Simulation summary

| formula | space group | theory | average interband contribution to Im(ε) in the 800–2500 nm range |
|---|---|---|---|
| Co7Rh | P-6m2 | r²SCAN | 36 |
| Ga₄Ir₃Ru | #47 | r²SCAN | 15 |
| Zn₂V₅C₃ | #166 | r²SCAN | 40 |
| VNi3Al2 | P4/mmm | r²SCAN | 37 |